Relaxed structures from a DFT study of these cases:
- the Σ3 (111)[1-10] symmetric tilt grain boundary in CsCl-type RuAl; pulled along its normal at 0 K with the lateral lattice held, 28-site bicrystal 4.2 Å across at its narrowest with boundaries 12 Å apart
- a perfect crystal of CsCl-type RuAl; pulled normal to (111) at 0 K with the lateral lattice held and no shear, in its smallest cell

They can include metastable forms, forms that only their symmetry keeps from distorting, and reference structures, such as a clean host or a free molecule. Many lattices were held, and may come from another functional. Learned potentials proposed many of the starting structures, and made any amorphous part.

A periodic cell (14 Al and 14 Ru atoms), relaxed in r2SCAN with the lattice held, which leaves a tensile stress of 0.2 GPa along z:
28
Lattice="4.2191 0 0 2.1095 3.6538 0 0 0 24.9702" pbc="T T T"
Al 4.216 1.219 0.007
Ru 2.106 0 1.169
Al 2.106 2.436 1.964
Ru 4.217 1.218 2.616
Al 2.107 0 3.76
Ru 2.108 2.437 4.495
Al 4.218 1.218 5.37
Ru 2.108 0.001 6.249
Al 2.109 2.437 7.127
Ru 4.219 1.219 8.002
Al 2.11 0.001 8.738
Ru 2.11 2.437 9.88
Al 4.22 1.22 10.533
Ru 2.11 0.002 11.329
Al 2.11 2.438 12.49
Ru 2.11 0.002 13.654
Al 4.22 1.219 14.45
Ru 2.11 2.437 15.1
Al 2.109 0.001 16.246
Ru 4.218 1.219 16.979
Al 2.108 2.437 17.855
Ru 2.108 0.001 18.734
Al 4.216 1.218 19.612
Ru 2.107 2.437 20.488
Al 2.106 0.001 21.223
Ru 4.215 1.219 22.368
Al 2.105 2.436 23.018
Ru 2.105 0 23.814

A periodic cell (14 Al and 14 Ru atoms), relaxed in r2SCAN with the lattice held, which leaves a tensile stress of 9.6 GPa along z:
28
Lattice="4.2191 0 0 2.1095 3.6538 0 0 0 25.7193" pbc="T T T"
Al 4.217 1.215 0.008
Ru 4.216 3.651 1.192
Al 2.107 2.433 2.063
Ru 4.217 1.215 2.685
Al 4.216 3.65 3.881
Ru 2.107 2.433 4.629
Al 4.217 1.215 5.545
Ru 4.217 3.651 6.437
Al 2.107 2.433 7.329
Ru 4.217 1.215 8.246
Al 4.217 3.651 8.995
Ru 2.107 2.433 10.191
Al 4.217 1.215 10.812
Ru 4.217 3.651 11.684
Al 2.107 2.432 12.869
Ru 4.217 3.652 14.052
Al 4.217 1.216 14.923
Ru 2.107 2.434 15.545
Al 4.216 3.651 16.74
Ru 4.216 1.216 17.489
Al 2.106 2.433 18.404
Ru 4.216 3.651 19.297
Al 4.216 1.216 20.19
Ru 2.107 2.433 21.105
Al 4.216 3.651 21.854
Ru 4.216 1.215 23.051
Al 2.106 2.433 23.671
Ru 4.216 3.651 24.543

A periodic cell (14 Al and 14 Ru atoms), relaxed in r2SCAN with the lattice held, which leaves a tensile stress of 16.7 GPa along z:
28
Lattice="4.2191 0 0 2.1095 3.6538 0 0 0 26.4684" pbc="T T T"
Al 4.219 1.222 0.005
Ru 2.109 0.003 1.212
Al 2.109 2.439 2.155
Ru 4.219 1.221 2.746
Al 2.109 0.004 4.002
Ru 2.109 2.439 4.757
Al 4.218 1.221 5.723
Ru 2.108 0.004 6.625
Al 2.108 2.439 7.527
Ru 4.218 1.221 8.492
Al 2.108 0.003 9.248
Ru 2.107 2.438 10.501
Al 4.217 1.221 11.094
Ru 2.107 0.003 12.037
Al 2.106 2.438 13.241
Ru 2.107 0.002 14.446
Al 4.216 1.22 15.389
Ru 2.106 2.438 15.982
Al 2.108 0.004 17.235
Ru 4.217 1.222 17.992
Al 2.108 2.44 18.957
Ru 2.108 0.005 19.859
Al 4.218 1.222 20.761
Ru 2.108 2.44 21.726
Al 2.108 0.005 22.483
Ru 4.219 1.223 23.734
Al 2.109 2.441 24.328
Ru 2.109 0.004 25.271

A periodic cell (14 Al and 14 Ru atoms), relaxed in r2SCAN with the lattice held, which leaves a tensile stress of 22.2 GPa along z:
28
Lattice="4.2191 0 0 2.1095 3.6538 0 0 0 27.2175" pbc="T T T"
Al 4.222 1.225 0.004
Ru 2.112 0.006 1.233
Al 2.113 2.442 2.246
Ru 4.222 1.224 2.816
Al 2.112 0.005 4.122
Ru 2.111 2.441 4.889
Al 4.222 1.224 5.903
Ru 2.112 0.006 6.811
Al 2.112 2.442 7.722
Ru 4.222 1.224 8.733
Al 2.111 0.005 9.501
Ru 2.11 2.44 10.804
Al 4.22 1.222 11.376
Ru 2.11 0.004 12.389
Al 2.109 2.44 13.615
Ru 2.109 0.004 14.842
Al 4.218 1.222 15.855
Ru 2.108 2.44 16.427
Al 2.109 0.004 17.73
Ru 4.22 1.223 18.498
Al 2.11 2.441 19.51
Ru 2.11 0.005 20.42
Al 4.22 1.224 21.331
Ru 2.11 2.441 22.34
Al 2.11 0.006 23.11
Ru 4.221 1.224 24.409
Al 2.111 2.442 24.984
Ru 2.111 0.006 25.997

A periodic cell (14 Al and 14 Ru atoms), relaxed in r2SCAN with the lattice held, which leaves a tensile stress of 26.3 GPa along z:
28
Lattice="4.2191 0 0 2.1095 3.6538 0 0 0 27.9666" pbc="T T T"
Ru 2.113 0.004 1.259
Al 2.114 2.44 2.335
Ru 4.224 1.222 2.886
Al 2.113 0.003 4.244
Ru 2.112 2.438 5.02
Al 4.222 1.221 6.081
Ru 2.111 0.003 6.996
Al 2.111 2.438 7.917
Ru 4.221 1.221 8.969
Al 2.111 0.002 9.752
Ru 2.109 2.437 11.094
Al 4.219 1.219 11.657
Ru 2.11 0.002 12.739
Al 2.11 2.438 13.986
Ru 2.11 0.002 15.239
Al 4.218 1.219 16.32
Ru 2.109 2.437 16.879
Al 2.11 0.002 18.224
Ru 4.221 1.221 19.006
Al 2.11 2.439 20.061
Ru 2.111 0.003 20.978
Al 4.221 1.222 21.902
Ru 2.111 2.439 22.948
Al 2.112 0.004 23.738
Ru 4.223 1.222 25.067
Al 2.114 2.44 25.639
Ru 2.113 0.004 26.725
Al 4.223 1.222 27.956

A periodic cell (14 Al and 14 Ru atoms), relaxed in r2SCAN with the lattice held, which leaves a tensile stress of 28.5 GPa along z:
28
Lattice="4.2191 0 0 2.1095 3.6538 0 0 0 28.7157" pbc="T T T"
Ru 2.111 0 1.346
Al 2.113 2.436 2.445
Ru 4.223 1.218 2.983
Al 4.222 3.652 4.395
Ru 2.112 2.434 5.166
Al 4.222 1.216 6.29
Ru 4.221 3.652 7.185
Al 2.112 2.434 8.17
Ru 4.221 1.217 9.169
Al 4.221 3.653 10.036
Ru 2.112 2.436 11.253
Al 4.22 1.218 11.933
Ru 4.218 3.653 13.147
Al 2.108 2.436 14.231
Ru 2.108 0.002 15.694
Al 4.215 1.22 16.793
Ru 2.105 2.437 17.322
Al 2.107 0.003 18.742
Ru 4.218 1.221 19.508
Al 2.107 2.439 20.639
Ru 2.108 0.003 21.528
Al 4.218 1.221 22.518
Ru 2.108 2.438 23.514
Al 2.108 0.002 24.385
Ru 4.217 1.219 25.593
Al 2.109 2.438 26.281
Ru 2.111 0.003 27.509
Al 4.221 1.22 28.575

A periodic cell (14 Al and 14 Ru atoms), relaxed in r2SCAN with the lattice held, which leaves a tensile stress of 28.7 GPa along z:
28
Lattice="4.2191 0 0 2.1095 3.6538 0 0 0 29.0902" pbc="T T T"
Ru 2.11 0.001 1.416
Al 2.111 2.437 2.516
Ru 4.221 1.219 3.085
Al 2.11 0.001 4.471
Ru 2.11 2.436 5.254
Al 4.22 1.218 6.375
Ru 2.11 0 7.276
Al 2.11 2.436 8.276
Ru 4.219 1.218 9.259
Al 2.109 0 10.147
Ru 2.111 2.437 11.317
Al 4.218 1.219 12.039
Ru 2.109 0 13.369
Al 2.11 2.437 14.308
Ru 2.108 0.001 15.95
Al 4.216 1.219 17.05
Ru 2.106 2.436 17.618
Al 2.108 0.001 19.007
Ru 4.218 1.22 19.787
Al 2.108 2.438 20.91
Ru 2.108 0.002 21.81
Al 4.218 1.22 22.813
Ru 2.108 2.438 23.797
Al 2.108 0.001 24.683
Ru 4.217 1.218 25.856
Al 2.109 2.437 26.576
Ru 2.11 0.002 27.922
Al 4.218 1.219 28.846

A periodic cell (14 Al and 14 Ru atoms), relaxed in PBEsol with the lattice held, which leaves a tensile stress of 0.8 GPa along z:
28
Lattice="4.2102 0 0 2.1051 3.6461 0 0 0 24.9177" pbc="T T T"
Al 4.204 1.212 -0.002
Ru 4.203 3.643 1.164
Al 2.098 2.428 1.93
Ru 4.204 1.213 2.608
Al 4.204 3.644 3.737
Ru 2.1 2.429 4.478
Al 4.205 1.214 5.35
Ru 4.206 3.645 6.227
Al 2.101 2.43 7.105
Ru 4.206 1.214 7.978
Al 4.207 3.646 8.717
Ru 2.102 2.43 9.847
Al 4.208 1.215 10.524
Ru 2.102 0 11.29
Al 2.103 2.43 12.457
Ru 2.103 0 13.624
Al 4.208 1.215 14.389
Ru 2.102 2.43 15.067
Al 4.207 3.645 16.196
Ru 4.207 1.214 16.936
Al 2.102 2.429 17.809
Ru 4.207 3.645 18.686
Al 4.207 1.214 19.564
Ru 2.101 2.429 20.436
Al 4.206 3.644 21.176
Ru 4.207 1.213 22.306
Al 2.1 2.428 22.984
Ru 4.205 3.643 23.749

A periodic cell (14 Al and 14 Ru atoms), relaxed in PBEsol with the lattice held, which leaves a tensile stress of 10.1 GPa along z:
28
Lattice="4.2102 0 0 2.1051 3.6461 0 0 0 25.6653" pbc="T T T"
Ru 2.092 0 1.188
Al 2.093 2.431 2.028
Ru 4.199 1.215 2.678
Al 2.093 0 3.854
Ru 2.094 2.431 4.612
Al 4.199 1.216 5.523
Ru 2.095 0 6.415
Al 2.094 2.431 7.307
Ru 4.199 1.216 8.218
Al 2.094 0.001 8.976
Ru 2.093 2.432 10.152
Al 4.199 1.216 10.802
Ru 2.093 0.001 11.642
Al 2.093 2.432 12.833
Ru 2.094 0.001 14.02
Al 4.199 1.216 14.861
Ru 2.094 2.431 15.514
Al 2.094 0 16.686
Ru 4.199 1.215 17.446
Al 2.094 2.431 18.354
Ru 2.094 0.001 19.248
Al 4.199 1.216 20.141
Ru 2.093 2.431 21.049
Al 2.093 0 21.809
Ru 4.198 1.216 22.981
Al 2.092 2.431 23.634
Ru 2.092 0 24.475
Al 4.197 1.217 25.662

A periodic cell (14 Al and 14 Ru atoms), relaxed in PBEsol with the lattice held, which leaves a tensile stress of 17.0 GPa along z:
28
Lattice="4.2102 0 0 2.1051 3.6461 0 0 0 26.4128" pbc="T T T"
Al 4.199 1.215 0
Ru 2.093 0 1.211
Al 2.094 2.431 2.122
Ru 4.199 1.216 2.745
Al 4.199 3.645 3.974
Ru 2.093 2.43 4.744
Al 4.199 1.215 5.7
Ru 4.199 3.645 6.604
Al 2.093 2.43 7.509
Ru 4.198 1.214 8.463
Al 4.198 3.644 9.235
Ru 2.091 2.429 10.462
Al 4.197 1.213 11.086
Ru 4.197 3.644 11.997
Al 2.091 2.427 13.209
Ru 4.196 3.644 14.417
Al 4.196 1.214 15.329
Ru 2.091 2.43 15.954
Al 4.197 3.645 17.179
Ru 4.198 1.214 17.952
Al 2.092 2.429 18.906
Ru 4.198 3.645 19.81
Al 4.198 1.214 20.715
Ru 2.092 2.429 21.669
Al 4.197 3.645 22.441
Ru 4.199 1.215 23.667
Al 2.093 2.43 24.292
Ru 4.198 3.645 25.204

A periodic cell (14 Al and 14 Ru atoms), relaxed in PBEsol with the lattice held, which leaves a tensile stress of 22.3 GPa along z:
28
Lattice="4.2102 0 0 2.1051 3.6461 0 0 0 27.1603" pbc="T T T"
Ru 4.197 3.642 1.226
Al 2.093 2.427 2.205
Ru 4.199 1.212 2.813
Al 4.198 3.642 4.084
Ru 2.092 2.427 4.871
Al 4.198 1.212 5.87
Ru 4.197 3.642 6.785
Al 2.092 2.426 7.7
Ru 4.197 1.211 8.698
Al 4.196 3.641 9.486
Ru 2.089 2.426 10.756
Al 4.195 1.21 11.365
Ru 4.195 3.641 12.345
Al 2.089 2.425 13.572
Ru 4.195 3.64 14.806
Al 4.195 1.208 15.784
Ru 2.09 2.423 16.391
Al 4.195 3.639 17.664
Ru 4.196 1.209 18.45
Al 2.09 2.424 19.45
Ru 4.196 3.64 20.365
Al 4.197 1.21 21.279
Ru 2.091 2.425 22.278
Al 4.197 3.641 23.065
Ru 4.199 1.211 24.338
Al 2.093 2.426 24.945
Ru 4.197 3.642 25.925
Al 4.198 1.211 27.156

A periodic cell (14 Al and 14 Ru atoms), relaxed in PBEsol with the lattice held, which leaves a tensile stress of 26.2 GPa along z:
28
Lattice="4.2102 0 0 2.1051 3.6461 0 0 0 27.9079" pbc="T T T"
Ru 4.203 3.646 1.243
Al 2.099 2.432 2.286
Ru 4.205 1.216 2.89
Al 2.097 0 4.196
Ru 2.096 2.43 5.002
Al 4.202 1.215 6.042
Ru 4.201 3.645 6.968
Al 2.096 2.43 7.896
Ru 4.201 1.214 8.932
Al 4.2 3.644 9.739
Ru 2.093 2.429 11.04
Al 4.198 1.213 11.648
Ru 4.2 3.644 12.693
Al 2.094 2.427 13.938
Ru 4.199 3.642 15.199
Al 4.198 1.211 16.239
Ru 2.093 2.426 16.839
Al 4.199 3.641 18.152
Ru 4.201 1.211 18.954
Al 2.095 2.427 19.997
Ru 4.201 3.643 20.921
Al 4.202 1.213 21.849
Ru 2.096 2.428 22.888
Al 4.202 3.644 23.693
Ru 4.202 1.214 24.998
Al 2.097 2.429 25.602
Ru 4.202 3.644 26.645
Al 4.204 1.214 27.898

A periodic cell (14 Al and 14 Ru atoms), relaxed in PBEsol with the lattice held, which leaves a tensile stress of 28.9 GPa along z:
28
Lattice="4.2102 0 0 2.1051 3.6461 0 0 0 28.6554" pbc="T T T"
Ru 4.203 3.641 1.262
Al 2.1 2.426 2.363
Ru 4.205 1.211 2.992
Al 4.204 3.642 4.305
Ru 2.098 2.426 5.137
Al 4.204 1.211 6.206
Ru 4.204 3.642 7.144
Al 2.098 2.426 8.093
Ru 4.204 1.211 9.15
Al 4.203 3.642 9.994
Ru 2.097 2.426 11.285
Al 4.202 1.21 11.931
Ru 4.202 3.641 13.049
Al 2.098 2.426 14.288
Ru 4.204 3.642 15.604
Al 4.203 1.21 16.693
Ru 2.097 2.426 17.308
Al 4.203 3.641 18.64
Ru 4.205 1.211 19.462
Al 2.098 2.425 20.539
Ru 4.204 3.641 21.476
Al 4.204 1.21 22.419
Ru 2.098 2.425 23.488
Al 4.204 3.64 24.318
Ru 4.205 1.21 25.634
Al 2.099 2.425 26.261
Ru 4.203 3.64 27.361
Al 4.203 1.21 28.642

A periodic cell (14 Al and 14 Ru atoms), relaxed in PBEsol with the lattice held, which leaves a tensile stress of 29.6 GPa along z:
28
Lattice="4.2102 0 0 2.1051 3.6461 0 0 0 29.4029" pbc="T T T"
Al 4.198 1.206 0.11
Ru 4.199 3.637 1.173
Al 2.094 2.421 2.465
Ru 4.198 1.206 3.296
Al 4.199 3.637 4.414
Ru 2.094 2.422 5.338
Al 4.199 1.207 6.331
Ru 4.2 3.638 7.301
Al 2.095 2.423 8.282
Ru 4.2 1.208 9.282
Al 4.2 3.638 10.19
Ru 2.096 2.424 11.303
Al 4.2 1.208 12.176
Ru 4.201 3.639 13.545
Al 2.098 2.425 14.563
Ru 4.203 3.64 16.146
Al 4.203 1.209 17.219
Ru 2.097 2.424 17.848
Al 4.203 3.639 19.198
Ru 4.204 1.209 20.018
Al 2.098 2.424 21.111
Ru 4.204 3.64 22.06
Al 4.203 1.209 23.004
Ru 2.098 2.423 24.102
Al 4.203 3.639 24.92
Ru 4.205 1.209 26.275
Al 2.098 2.424 26.896
Ru 4.201 3.637 27.973

A periodic cell (14 Al and 14 Ru atoms), relaxed in PBEsol with the lattice held, which leaves a tensile stress of 29.7 GPa along z:
28
Lattice="4.2102 0 0 2.1051 3.6461 0 0 0 29.5898" pbc="T T T"
Al 4.207 1.213 0.101
Ru 4.208 3.645 1.124
Al 2.103 2.429 2.489
Ru 4.207 1.213 3.361
Al 4.208 3.644 4.473
Ru 2.103 2.429 5.386
Al 4.209 1.214 6.39
Ru 4.209 3.645 7.362
Al 2.105 2.429 8.339
Ru 4.21 1.214 9.351
Al 4.21 3.645 10.247
Ru 2.107 2.431 11.359
Al 4.211 1.215 12.259
Ru 4.21 3.646 13.675
Al 2.107 2.432 14.68
Ru 2.105 0 16.273
Al 4.209 1.215 17.346
Ru 2.103 2.43 17.972
Al 4.209 3.645 19.328
Ru 4.21 1.215 20.146
Al 2.104 2.43 21.245
Ru 4.21 3.645 22.192
Al 4.21 1.215 23.14
Ru 2.105 2.43 24.239
Al 2.105 0 25.057
Ru 4.212 1.216 26.413
Al 2.106 2.431 27.037
Ru 4.209 3.645 28.112

A periodic cell (14 Al and 14 Ru atoms), relaxed in RPBE with the lattice held, which leaves a tensile stress of 0.5 GPa along z:
28
Lattice="4.2722 0 0 2.1361 3.6999 0 0 0 25.2848" pbc="T T T"
Al 4.265 1.229 0.002
Ru 4.266 3.697 1.184
Al 2.13 2.464 1.972
Ru 4.268 1.231 2.644
Al 4.268 3.697 3.801
Ru 2.132 2.464 4.548
Al 4.268 1.231 5.434
Ru 4.268 3.698 6.324
Al 2.132 2.464 7.214
Ru 4.268 1.231 8.101
Al 4.268 3.697 8.847
Ru 2.132 2.463 10.005
Al 4.269 1.23 10.677
Ru 4.268 3.696 11.463
Al 2.132 2.462 12.646
Ru 4.268 3.696 13.826
Al 4.268 1.229 14.614
Ru 2.131 2.462 15.288
Al 4.267 3.695 16.443
Ru 4.267 1.228 17.191
Al 2.13 2.462 18.077
Ru 4.266 3.695 18.966
Al 4.266 1.228 19.857
Ru 2.129 2.461 20.742
Al 4.265 3.694 21.49
Ru 4.265 1.228 22.645
Al 2.128 2.461 23.319
Ru 4.264 3.695 24.106

A periodic cell (14 Al and 14 Ru atoms), relaxed in RPBE with the lattice held, which leaves a tensile stress of 8.6 GPa along z:
28
Lattice="4.2722 0 0 2.1361 3.6999 0 0 0 26.0433" pbc="T T T"
Al 4.266 1.228 0.001
Ru 4.265 3.694 1.204
Al 2.129 2.461 2.068
Ru 4.266 1.228 2.709
Al 4.266 3.695 3.919
Ru 2.129 2.461 4.68
Al 4.266 1.228 5.609
Ru 4.266 3.695 6.512
Al 2.129 2.461 7.416
Ru 4.266 1.228 8.345
Al 4.266 3.695 9.105
Ru 2.13 2.461 10.316
Al 4.267 1.228 10.957
Ru 4.267 3.695 11.82
Al 2.13 2.461 13.024
Ru 4.266 3.695 14.226
Al 4.266 1.229 15.09
Ru 2.129 2.462 15.732
Al 4.266 3.695 16.94
Ru 4.266 1.228 17.702
Al 2.13 2.462 18.63
Ru 4.266 3.695 19.534
Al 4.266 1.228 20.438
Ru 2.13 2.461 21.366
Al 4.266 3.695 22.127
Ru 4.266 1.228 23.336
Al 2.129 2.461 23.978
Ru 4.266 3.694 24.842

A periodic cell (14 Al and 14 Ru atoms), relaxed in RPBE with the lattice held, which leaves a tensile stress of 14.8 GPa along z:
28
Lattice="4.2722 0 0 2.1361 3.6999 0 0 0 26.8018" pbc="T T T"
Ru 4.27 3.689 1.218
Al 2.135 2.456 2.155
Ru 4.271 1.223 2.767
Al 4.27 3.688 4.033
Ru 2.133 2.454 4.805
Al 4.27 1.221 5.782
Ru 4.269 3.688 6.695
Al 2.133 2.455 7.608
Ru 4.269 1.222 8.586
Al 4.269 3.688 9.357
Ru 2.133 2.455 10.624
Al 4.27 1.222 11.236
Ru 4.27 3.689 12.172
Al 2.132 2.456 13.397
Ru 4.269 3.689 14.618
Al 4.268 1.222 15.557
Ru 2.132 2.455 16.169
Al 4.268 3.688 17.434
Ru 4.269 1.222 18.207
Al 2.132 2.455 19.183
Ru 4.268 3.688 20.096
Al 4.269 1.222 21.009
Ru 2.132 2.455 21.986
Al 4.269 3.688 22.758
Ru 4.27 1.223 24.024
Al 2.134 2.456 24.636
Ru 4.27 3.689 25.573
Al 4.271 1.223 26.796

A periodic cell (14 Al and 14 Ru atoms), relaxed in RPBE with the lattice held, which leaves a tensile stress of 19.4 GPa along z:
28
Lattice="4.2722 0 0 2.1361 3.6999 0 0 0 27.5604" pbc="T T T"
Al 4.27 1.225 -0.001
Ru 4.27 3.69 1.238
Al 2.134 2.457 2.246
Ru 4.27 1.223 2.834
Al 4.268 3.689 4.154
Ru 2.131 2.455 4.936
Al 4.268 1.222 5.965
Ru 4.267 3.688 6.886
Al 2.13 2.455 7.807
Ru 4.267 1.222 8.836
Al 4.266 3.688 9.616
Ru 2.129 2.454 10.94
Al 4.266 1.221 11.525
Ru 4.266 3.688 12.532
Al 2.128 2.454 13.776
Ru 4.266 3.688 15.019
Al 4.265 1.221 16.027
Ru 2.128 2.453 16.614
Al 4.266 3.688 17.935
Ru 4.266 1.222 18.717
Al 2.13 2.455 19.744
Ru 4.266 3.688 20.666
Al 4.267 1.222 21.586
Ru 2.131 2.455 22.617
Al 4.268 3.689 23.397
Ru 4.27 1.223 24.722
Al 2.134 2.457 25.306
Ru 4.269 3.69 26.312

A periodic cell (14 Al and 14 Ru atoms), relaxed in RPBE with the lattice held, which leaves a tensile stress of 22.7 GPa along z:
28
Lattice="4.2722 0 0 2.1361 3.6999 0 0 0 28.3189" pbc="T T T"
Ru 4.268 3.694 1.255
Al 2.133 2.461 2.328
Ru 4.269 1.228 2.907
Al 4.267 3.694 4.269
Ru 2.129 2.459 5.065
Al 4.266 1.226 6.138
Ru 4.265 3.693 7.07
Al 2.128 2.459 7.999
Ru 4.265 1.226 9.077
Al 4.264 3.692 9.869
Ru 2.127 2.459 11.239
Al 4.263 1.226 11.811
Ru 4.263 3.694 12.882
Al 2.126 2.46 14.158
Ru 4.262 3.694 15.412
Al 4.261 1.228 16.489
Ru 2.125 2.461 17.073
Al 4.262 3.696 18.427
Ru 4.264 1.23 19.227
Al 2.128 2.464 20.296
Ru 4.265 3.697 21.231
Al 4.265 1.231 22.16
Ru 2.129 2.464 23.234
Al 4.267 3.697 24.029
Ru 4.269 1.232 25.394
Al 2.133 2.465 25.97
Ru 4.268 3.697 27.043
Al 4.268 1.229 28.31
